Calculations on CO on H-terminated Si₀.₅Ge₀.₅(100)-(2×1), with one H per dimer atom (adsorbed as the whole molecule, 0.82 per square nanometre) with ωB97M-V//r2SCAN+rVV10 (remark: not checked against measurements; one random arrangement of the alloy; at best metastable, as a reacted form is lower in r2SCAN+rVV10) yield an Ead (negative values indicate attraction to the surface) of -0.19 eV. With rev-vdW-DF2//r2SCAN+rVV10, we obtain for TMA on the clean AlN(10-10) surface (adsorbed as the whole molecule, 1.08 per square nanometre) (remark: not checked against measurements; counts from the monomer, though the vapour can be largely dimers; at best metastable, as a reacted form is lower in r2SCAN+rVV10) an Ead (negative values indicate attraction to the surface) of -2.71 eV. Calculations on GeH₄ on an unpassivated Ge(100) wafer surface, p(2×2) with buckled dimers (adsorbed as the whole molecule, 0.78 per square nanometre) with ωB97M-V//r2SCAN+rVV10 (remark: the same calculation in r2SCAN+rVV10 missed its lab check; at best metastable, as a reacted form is lower in r2SCAN+rVV10) yield an Ead (negative values indicate attraction to the surface) of -0.46 eV. Calculations on AlCl3 adsorbed on diamond(111), with one H on each top C atom (coverage 1.14 per nm², intact) with ωB97M-V//r2SCAN+rVV10 (remark: not checked against measurements; counts from the monomer, though the vapour can be largely dimers) yield an Ead (negative values indicate attraction to the surface) of -0.53 eV. With rev-vdW-DF2//r2SCAN+rVV10, we obtain for MoO₂Cl₂/hexagonal La₂O₃(0001) (clean) (adsorbed as the whole molecule, 0.83 per square nanometre) (remark: not checked against measurements) an Ead (negative values indicate attraction to the surface) of -2.22 eV. Calculations on Mo(CO)₆/β-Mo₂N(001) (clean surface) (adsorbed as the whole molecule, 0.69 per square nanometre) with vdW-DF2 (remark: the same calculation in r2SCAN+rVV10 missed its lab check; the surface is metastable, as it has a lower form; at best metastable, as a reacted form is lower in r2SCAN+rVV10) yield an Ead (negative values indicate attraction to the surface) of -1.56 eV. With RPA@PBEsol//r2SCAN+rVV10, we obtain for HF adsorbed on bare Pt(111) (coverage 0.94 per nm², intact) (remark: not checked against measurements) an Ead (negative values indicate attraction to the surface) of -0.04 eV. Calculations on Mo(NMe2)4 adsorbed on bare TiN(100) (adsorbed as the whole molecule, 0.86 per square nanometre) with r2SCAN+rVV10 (remark: this method missed its lab check) yield an Ead (negative values indicate attraction to the surface) of -3.27 eV.